Simulation summary

## RbCrVCl<sub>6</sub>, (11-20)-oriented film, ≈9 Å thick, Cl → Br substitution at the outermost Cl sites
GGA-PBEsol results
largest spin moment on one atom: 3.173 μB

## La<sub>2</sub>PdO<sub>2</sub> (I4/mmm)
GGA-PBEsol results
elastic constant C13: 35.07 GPa
elastic constant C33: 103.4 GPa
elastic constant C44: 8.35 GPa
Poisson's ratio (Hill average): 0.341